Relaxed structures from a DFT study of Al on C's site next to B on C's site in C (Fd-3m)

They can include metastable forms, forms that only their symmetry keeps from distorting, and reference structures, such as a clean host or a free molecule. Many lattices were held, and may come from another functional. Learned potentials proposed many of the starting structures, and made any amorphous part.

A supercell with the defect (1 Al, 1 B and 214 C atoms, charge -1, net moment 1 μB), relaxed in HSE06:
216
Lattice="0 0 10.6793 0 -10.6793 0 10.6793 0 0" pbc="T T T"
B 2.024 -4.694 0.243
C 4.129 -6.798 0.299
C 0.441 -10.239 0.445
C 4.007 -10.237 0.443
C 7.57 -10.24 0.444
C 2.224 -8.463 0.444
C 5.809 -8.479 0.444
C 9.336 -8.464 0.444
C 0.426 -6.693 0.442
C 7.567 -6.676 0.443
C 5.793 -4.894 0.444
C 9.343 -4.896 0.445
C 4.023 -3.096 0.442
C 7.569 -3.111 0.445
C 2.226 -1.333 0.445
C 5.794 -1.327 0.444
C 9.338 -1.328 0.447
C 0.419 -3.089 0.457
C 6.686 -9.356 1.331
C 10.217 -9.362 1.338
C 3.113 -9.347 1.333
C 4.921 -7.591 1.309
C 8.452 -7.567 1.335
Al 3.099 -5.768 1.319
C 6.678 -5.783 1.333
C 10.23 -5.786 1.336
C 8.455 -4.003 1.336
C 3.116 -2.22 1.336
C 6.692 -2.207 1.338
C 10.218 -2.208 1.336
C 1.333 -0.445 1.336
C 4.897 -0.443 1.334
C 8.453 -0.444 1.335
C 1.292 -7.605 1.355
C 1.29 -3.96 1.377
C 4.935 -3.961 1.355
C 2.223 -10.237 2.226
C 5.787 -10.234 2.224
C 9.336 -10.241 2.225
C 0.413 -8.486 2.224
C 4 -8.456 2.22
C 7.564 -8.457 2.224
C 5.786 -6.67 2.22
C 9.34 -6.677 2.227
C 0.426 -4.892 2.243
C 7.567 -4.893 2.226
C 2.223 -3.096 2.242
C 5.817 -3.083 2.224
C 9.34 -3.111 2.229
C 0.441 -1.33 2.229
C 4.007 -1.33 2.227
C 7.571 -1.326 2.225
C 2.079 -6.798 2.348
C 4.129 -4.749 2.348
C 1.327 -9.355 3.12
C 4.892 -9.342 3.112
C 8.451 -9.346 3.116
C 3.089 -7.591 3.141
C 6.673 -7.562 3.112
C 10.221 -7.571 3.121
C 4.921 -5.759 3.142
C 8.452 -5.784 3.117
C 6.685 -3.997 3.12
C 10.223 -4.006 3.126
C 1.336 -2.214 3.126
C 4.901 -2.211 3.121
C 8.455 -2.221 3.118
C 3.114 -0.443 3.117
C 6.676 -0.441 3.116
C 10.231 -0.445 3.118
C 1.292 -5.805 3.155
C 3.135 -3.962 3.155
C 0.441 -10.239 4.009
C 4.004 -10.234 4.006
C 7.563 -10.233 4.005
C 2.224 -8.479 4.029
C 5.782 -8.452 4.002
C 9.338 -8.458 4.008
C 0.413 -6.673 4.036
C 4 -6.67 4.006
C 7.564 -6.674 4.006
C 2.224 -4.894 4.013
C 5.809 -4.894 4.029
C 9.336 -4.894 4.013
C 0.444 -3.114 4.009
C 4.004 -3.083 4.036
C 7.569 -3.111 4.009
C 2.224 -1.327 4.013
C 5.788 -1.328 4.008
C 9.344 -1.335 4.007
C 3.111 -9.356 4.906
C 6.673 -9.343 4.893
C 10.231 -9.346 4.896
C 1.327 -7.57 4.905
C 4.892 -7.562 4.893
C 8.451 -7.566 4.896
C 3.113 -5.783 4.898
C 6.686 -5.781 4.906
C 10.217 -5.788 4.912
C 1.334 -4.004 4.899
C 4.9 -3.997 4.905
C 8.454 -4.003 4.9
C 3.118 -2.207 4.912
C 6.676 -2.221 4.896
C 10.234 -2.224 4.898
C 1.333 -0.444 4.9
C 4.896 -0.441 4.896
C 8.454 -0.444 4.896
C 2.224 -10.24 5.789
C 5.785 -10.233 5.783
C 9.343 -10.235 5.785
C 0.441 -8.459 5.788
C 4.004 -8.456 5.784
C 7.563 -8.455 5.783
C 2.223 -6.676 5.787
C 5.787 -6.674 5.784
C 9.336 -6.675 5.791
C 0.441 -4.895 5.789
C 4.007 -4.893 5.787
C 7.57 -4.894 5.789
C 2.225 -3.111 5.789
C 5.789 -3.111 5.788
C 9.345 -3.114 5.786
C 0.444 -1.335 5.786
C 4.006 -1.326 5.791
C 7.566 -1.334 5.785
C 1.333 -9.35 6.674
C 4.896 -9.346 6.671
C 8.454 -9.346 6.674
C 3.114 -7.567 6.672
C 6.676 -7.566 6.671
C 10.231 -7.568 6.675
C 1.333 -5.786 6.675
C 4.897 -5.784 6.673
C 8.453 -5.785 6.673
C 3.116 -4.003 6.675
C 6.68 -4.003 6.674
C 10.233 -4.004 6.675
C 1.334 -2.223 6.675
C 4.898 -2.221 6.675
C 8.456 -2.224 6.676
C 3.115 -0.444 6.673
C 6.676 -0.444 6.674
C 10.234 -0.446 6.676
C 0.444 -10.236 7.565
C 4.006 -10.241 7.556
C 7.566 -10.235 7.563
C 2.224 -8.464 7.556
C 5.788 -8.457 7.558
C 9.344 -8.457 7.564
C 0.441 -6.679 7.56
C 4.007 -6.677 7.56
C 7.571 -6.675 7.556
C 2.226 -4.895 7.562
C 5.794 -4.894 7.556
C 9.338 -4.896 7.557
C 0.445 -3.115 7.563
C 4.009 -3.111 7.56
C 7.567 -3.114 7.565
C 2.227 -1.328 7.557
C 5.787 -1.335 7.564
C 9.345 -1.336 7.565
C 3.118 -9.362 8.437
C 1.336 -7.575 8.443
C 4.901 -7.571 8.441
C 6.692 -5.788 8.437
C 10.218 -5.786 8.438
C 1.334 -4.004 8.447
C 4.906 -4.005 8.443
C 3.116 -2.208 8.438
C 6.676 -9.346 8.451
C 10.234 -9.347 8.454
C 8.455 -7.568 8.451
C 3.116 -5.786 8.45
C 8.455 -4.004 8.453
C 6.678 -2.224 8.454
C 10.235 -2.226 8.455
C 1.334 -0.446 8.453
C 4.898 -0.445 8.451
C 8.456 -0.446 8.454
C 2.225 -10.239 9.34
C 5.789 -10.238 9.34
C 9.345 -10.236 9.343
C 0.444 -8.459 9.343
C 4.004 -8.486 9.313
C 7.569 -8.459 9.34
C 2.223 -6.693 9.325
C 5.816 -6.673 9.313
C 9.34 -6.679 9.341
C 0.419 -4.907 9.318
C 4.023 -4.892 9.325
C 7.569 -4.895 9.34
C 2.237 -3.089 9.318
C 5.789 -3.113 9.343
C 9.344 -3.114 9.344
C 0.445 -1.334 9.344
C 4.009 -1.33 9.34
C 7.567 -1.335 9.343
C 4.9 -9.355 10.227
C 1.334 -9.349 10.234
C 8.453 -9.35 10.232
C 3.135 -7.604 10.192
C 6.685 -7.57 10.227
C 10.223 -7.576 10.235
C 1.29 -5.827 10.19
C 4.935 -5.805 10.192
C 8.455 -5.786 10.233
C 3.158 -3.96 10.19
C 6.679 -4.004 10.234
C 10.227 -4.004 10.234
C 1.334 -2.218 10.234
C 4.906 -2.214 10.235
C 8.455 -2.223 10.234
C 3.116 -0.445 10.233
C 6.68 -0.444 10.232
C 10.233 -0.446 10.234
